First-principles data

At the B3LYP-D4/C-PCM level, the third transition state in the aqueous cleavage of the In-Sb bond of In(OH)2(H2O)-SbH2 (a cluster model of InSb) by HCl (3 further explicit waters, etchant at 1 mol/L, its parts already together, a path on which the metal first binds the new group; at this point: In-Sb breaks) (remark: the vibrations don't confirm a saddle) shows a length of the In–Sb bond to the leaving group of 3.422 Å and an imaginary-mode frequency ν_i (magnitude) of 28 cm^-1.